Calculated properties

At the r2SCAN level, Ba3Ag2Al4 (C2/m) shows an elastic constant (C46) of -1.4 GPa.
At the r2SCAN level, Ti$_{6}$BSe$_{2}$ (P-62m) shows a mean interband ε2 from 800 to 2500 nm of 40.
According to r2SCAN, Fe$_{2}$Y$_{7}$Se$_{2}$ (Imm2) has an elastic constant (C44) of 29.7 GPa, an elastic constant (C55) of 44.9 GPa and an elastic constant (C66) of 44.5 GPa.
According to r²SCAN+rVV10, GaLiCsI$_{3}$ (P2$_{1}$/m) has a calculated least direct gap of 3.27 eV and a calculated band gap with spin-orbit coupling of 3.10 eV.